ordered BaZr0.5Ti0.5O3 (#38), +1.5% (001) biaxial strain by DFT-HSE06 -> calculated minimum direct band gap 4.628 eV